crystal & symmetry & case & method & remark & result & observed \\
\hline
GeSiC2 & P3m1 & +2.4% biaxial strain in the (11-20) plane & GFN1-xTB (tight binding) & - & V/N 12.2 Å³ per atom & - \\
Ge2CO2 & I-4m2, no. 119 & - & SevenNet-l3i5+D3(BJ) (machine-learned potential) & doubtful: it relaxed to a cell whose proportions differ from the given one's by over 8% & ΔE_f -0.70 eV per atom & - \\
SnC & P63mc, no. 186 & - & DFT-r2SCAN & - & electron effective mass 0.09 m₀ & - \\
tetragonal LiH2N & - & - & DFT-PBEsol & - & ΔE_f -0.58 eV per atom & formation enthalpy = -179.5 kJ/mol (single crystal, 298 K) \\